Computed values

HSE06 on r²SCAN geometries gives silicon-doped In₂O₃ (Ia-3) containing 9.5×10²⁰ cm⁻³ of substitutional Si_In (3.12% of that sublattice) (periodic array of neutral dopants, site beside 6 O, at the undoped r2SCAN lattice, site symmetry -3, no spin-orbit coupling) (remark: not checked against measurements; another form is close in energy, and other methods may prefer it) a Fermi level relative to the conduction band minimum of 1.216 eV.
RPBE on r²SCAN geometries gives Ni on Sc's site in Al3Sc in Pm-3m (remark: not checked against measurements) a heat of solution of nickel (references: bulk Ni and bulk Sc) of 1.67 eV.
PBEsol + harmonic transition-state theory on rescaled RPBE geometries and vibrations predicts that migration of the H interstitial in cubic Fe in Im3̄m (ferromagnetic, no tunneling, under 1 bar of H2, as if the solution stayed dilute and no compound formed) (remark: the same calculation in RPBE missed its lab check on activation energies; rough, as the barrier is comparable to kT) has a log10 permeability in atoms/(m·s) at 100 °C of 15.7, a log10 permeability in atoms/(m·s) at 400 °C of 17.3 and a log10 permeability in atoms/(m·s) at 800 °C of 18.1.
PBEsol on r²SCAN geometries gives Al incorporated on the N sublattice (Al_N) in hexagonal VN in P6̄m2 (rich limits set by the pure elements or spontaneous vacancies, ignoring other compounds) (remark: not checked against measurements; a structure wasn't relaxed in its final electronic state) a heat of solution of bulk aluminum at the V-rich limit of 6.91 eV and a heat of solution of bulk aluminum at the N-rich limit of 9.67 eV.